Simulation summary

Pb4Sn2Sb2O13 (#44) was studied in DFT (r2SCAN), where its hole effective mass along a equals 2.4 m₀, its mh* along c equals 4.7 m₀ and its hole effective mass along b equals 6.4 m₀.

V6MnAl (#38) was studied in DFT (r2SCAN), where its atomic volume equals 13.2 Å^3/atom.

BiGa2SbO8 (#65) was studied in DFT (r2SCAN), where its Pugh ratio (K/G) equals 2.04, its vl equals 6.64 km s⁻¹, its shear wave velocity equals 3.61 km s⁻¹, its average elastic wave velocity vm equals 4.03 km s⁻¹, its Debye temperature θD equals 535 K and its amorphous limit of the lattice thermal conductivity equals 1.5 W m-1 K-1.

C14H9CuNO5 (#4) was studied in hybrid DFT (HSE06), where its calculated energy gap equals 3.83 eV.

Within DFT (r2SCAN), Mo2N (R-3m) is found to have a spectral position of the reflectivity minimum of 550 nm and a reflectivity at the dip of 48 %.

Fr2HfTe3O12 (#166) was studied in hybrid DFT (HSE06), where its calculated energy gap equals 3.32 eV.

ZnNi2SbO6 (#146) was studied in hybrid DFT (HSE06), where its calculated energy gap equals 1.29 eV.

Within DFT (r2SCAN), La5AgZn4 (P4/mmm) is found to have an atomic volume of 26.7 Å^3/atom.

SrFeBP2O8(OH)2 (#15) was studied in r²SCAN+U shifted to the HSE06 gap, where its photon energy at which the direct absorption coefficient reaches 1 μm⁻¹ equals 3.99 eV, its calculated absorption onset energy minus bandgap equals 0.06 eV, its photon energy at which the direct absorption coefficient reaches 10 μm⁻¹ equals 4.13 eV, its direct optical absorption coefficient α at λ = 589 nm equals 0.00 per μm and its theoretical maximum power conversion efficiency of a 0.5 μm thick solar cell from direct absorption equals 0.0 %.

Cu6FeO8 (#225) was studied in r²SCAN+U, where its colour parameter L* equals 57, its CIELAB a* equals -4, its b* value equals 3 and its C* equals 5.

BaPtGa3 (I4mm) was studied in DFT (r2SCAN), where its avg. Bader charge (Ba) equals 1.25 e, its avg. Bader charge (Pt) equals -1.32 e and its avg. Bader charge (Ga) equals 0.02 e.

Within DFT (r2SCAN), Ni3Cu2Si2 (#166) is found to have a calculated energy gap of 0.00 eV.

Within r²SCAN+rVV10, NaC6O2Br4 (#14) is found to have a calculated energy gap of 0.58 eV.

Within r²SCAN+rVV10, SrSnAs (#129) is found to have a colour parameter L* of 71, a CIELAB a* of 0.00, a b* value of 13 and a C* of 13.

Within DFT (r2SCAN), AgCdF6 (#2) is found to have a formation energy from the elements of -1.51 eV atom⁻¹.

AgScGeS3 (Pnma) was studied in DFT (r2SCAN), where its calculated Eg (direct) equals 1.29 eV.

Within r²SCAN+rVV10, Au2GaTe3 (#9) is found to have a calculated energy gap of 0.00 eV.

Within DFT (r2SCAN), Gd3OsAl3Ge2 (P-62m) is found to have an intraband plasma frequency of 2.17 eV, an rms Fermi velocity ⟨v_F²⟩^(1/2) of 4.01 ×10⁵ m/s, an interconnect figure of merit ρλ of 45.9 ×10⁻¹⁶ Ω m², a plasma frequency along the direction where it is lowest of 2.10 eV, a Drude plasma energy (maximum over directions) of 2.30 eV and a ρ × λ (best axis) of 42.5 ×10⁻¹⁶ Ω m².

Tl3PuSb2S6 (P-1) was studied in r²SCAN+rVV10, where its magnetization M equals 0.00 Bohr magnetons per atom.

Ba3Ge2P4 (#15) was studied in r²SCAN+rVV10, where its avg. Bader charge (Ba) equals 1.37 e, its avg. Bader charge (Ge) equals 0.44 e and its avg. Bader charge (P) equals -1.24 e.

Within r²SCAN with spin–orbit coupling, VCrRuAl (#216) is found to have an orbital moment μL of V for spins parallel to the a axis of -0.012 μ_B, an orbital moment μL of Cr for spins parallel to the a axis of 0.007 μ_B and an orbital moment μL of Ru for spins parallel to the a axis of 0.014 μ_B.

Within r²SCAN with spin–orbit coupling, Sc2Ni3Pt3 (#47) is found to have a magnetic anisotropy energy density of 0.46 MJ/m³, an E_MAE of 0.11 meV per magnetic atom and a spin-only saturation magnetization μ₀M_s of 0.13 T.

Tl2Ac2PaS6 (C2/m) was studied in r²SCAN+rVV10, where its Pa local moment equals 0.90 μ_B.

Within DFT (r2SCAN), Ti2NiSi2 (#12) is found to have a colour parameter L* of 75, a CIELAB a* of 2, a b* value of 1 and a C* of 2.